hydroxylated α-Al2O3(0001), with 15.3 bridging OH per nm², reaction O-AlEt2* + OH → O-AlEt(OH)* + Et (ligand's substitution by a radical; following O-H* + AlEt3 → O-AlEt2* + C2H6; the grafted Al is bonded to one O and one OH of the surface), 1.37 nm² cell / r2SCAN+rVV10 / product-state bond length of the newly formed Al–O bond: 1.76 Å